DFT results

orthorhombic Ti₂CaSrO₆ (Imm2)
functional: HISS
remark: doubtful: it includes the strain energy of another functional's geometry
energy of mixing from CaTiO3 and SrTiO3 in the Imma structure: 10.53 meV/atom